Calculated properties

Pt₅Sn₂ in P4/mmm, +2% axial strain along [110] at fixed cross-section; HSE06 hybrid DFT; calculated bandgap: 0.00 eV
Al₂In₂STe₃ in P3m1; HSE06+D3(BJ); calculated bandgap: 1.19 eV
C₃In₃Sc in P6₃/mmc; evGW0@r2SCAN; calculated bandgap: 1.01 eV
MoW₂ in Cmcm, +2.4% equibiaxial strain in (001); DFT (PBEsol); calculated bandgap: 0.00 eV
Pd2Al3 in P63/mmc; r2SCAN meta-GGA; calculated bandgap: 0.00 eV
AsIn₂N in P3m1; DFT (PBEsol); calculated bandgap: 0.00 eV
Ag₂Bi₂Pb₂S₃Se₃ in Pm; HSE06 hybrid DFT; calculated bandgap: 1.53 eV
Al₂Ge₂O₇ in C2/m, at 9 GPa; r2SCAN meta-GGA; calculated bandgap: 4.86 eV